According to rev-vdW-DF2, Nb4Ru4CN3 [P-1] has a calculated Eg of 0.0 eV.
At the HSE06+D3 level, CBrN [P4/nmm] (at 0.5 GPa) shows a calculated Eg of 6.5 eV.
According to DFT-r2SCAN, VSi7C8 [P3m1] has a calculated Eg of 0.0 eV.
At the mTASK level, LaHfNbO6 [P312] (remark: doubtful: the run may have ended in a false, metastable or unconverged electronic or spin state) shows a calculated Eg of 4.9 eV.